DFT results

| Formula | Symmetry | Theory | Result |
|---|---|---|---|
| triclinic F6 Os1 Sr1 | No. 2 | r²SCAN | Bader partial charge averaged over Sr sites 1.78 e; Bader partial charge averaged over Os sites 2.34 e; Bader partial charge averaged over F sites -0.69 e |
| monoclinic Ce1 Ho2 Na3 S6 | No. 12 | r2SCAN shifted to the HSE06 gap | n_∞ 2.06; ε_∞ 4.23; RI at 589 nm 2.11; zero-frequency electronic birefringence Δn(0) 0.099; birefringence value (Δn) at λ = 589 nm 0.114; Abbe no. 25 |